Compound & Space group & Case & Method & Result \\
\hline
W2Mo & Cmcm & (001) surface, 6.7 Å film & PBEsol+DMFT & largest persistent d-electron local moment in the paramagnet 0.087 μ_B; largest instantaneous d-shell magnetic moment 1.778 μ_B; quasiparticle mass enhancement 1.044 \\
lithium niobate-type TiMgO$_3$ & - & - & PBEsol+DMFT & largest persistent d-electron local moment in the paramagnet 0.024 μ_B; largest instantaneous d-shell magnetic moment 1.172 μ_B \\
Fe6AlGe & P-6m2 & neutral Fe vacancy (site 1 of 2), 24-atom cell & PBEsol+DMFT & largest persistent d-electron local moment in the paramagnet 1.727 μ_B; largest instantaneous d-shell magnetic moment 2.308 μ_B \\
Ti2CO & I41/amd & - & PBEsol+DMFT & largest persistent d-electron local moment in the paramagnet 0.092 μ_B; largest instantaneous d-shell magnetic moment 1.503 μ_B \\
AlPtFeHf & F-43m & - & PBEsol+DMFT & largest persistent d-electron local moment in the paramagnet 1.179 μ_B; largest instantaneous d-shell magnetic moment 1.932 μ_B; quasiparticle mass enhancement 3.153 \\
CrW$_2$NbN$_2$ & P4mm & - & PBEsol+DMFT & largest persistent d-electron local moment in the paramagnet 0.079 μ_B; largest instantaneous d-shell magnetic moment 1.800 μ_B; quasiparticle mass enhancement 1.080 \\
FeIr3 & Pm-3m & Bi substituting for Fe, 1 in 8 & PBEsol+DMFT & largest persistent d-electron local moment in the paramagnet 1.446 μ_B; largest instantaneous d-shell magnetic moment 2.244 μ_B \\
Co$_3$W & Pmmn & (100) surface, film 8.1 angstroms in thickness & PBEsol+DMFT & largest persistent d-electron local moment in the paramagnet 0.577 μ_B; largest instantaneous d-shell magnetic moment 1.545 μ_B; quasiparticle mass enhancement 1.764 \\